First-principles data

[HISS + transition-state theory with r2SCAN prefactors] O-site vacancy in an amorphous InGaZnO4 model cooled at 270 K/ps, 168-atom sample no. 5 (remark: a learned potential made the glass; not checked against measurements; the highest saddle's energy is only estimated; corrected for the glass's own relaxation; a lower path may be missing): diffusion activation energy of the defect (charge state +2, 100–400 °C) = 0.89 eV, log10 of the frequency factor D_0 for diffusion in cm²/s, charge +2, 100–400 °C = -2.5